Computed values

formula	space group	system	theory	result
Ni5ZrO4(BO3)2	Pnma	-	r²SCAN+U	B0 177 GPa
hexagonal MoP	-	(10-11) slab	RPBE	N adsorption energy (RPBE) -0.23 eV
Ga2 O4 Sr1	P6322, hexagonal	-	r²SCAN+rVV10	mass density 4.66 g cm⁻³; energy relative to competing phases 96 meV/atom; cohesive energy 5.18 eV atom⁻¹
wurtzite ZnSe	P63mc, hexagonal	antimony at the selenium position	the study of a defect (r²SCAN, against HSE06's band edges)	defect formation energy E_f (EF at midgap, most favorable chemical potentials) 1.03 eV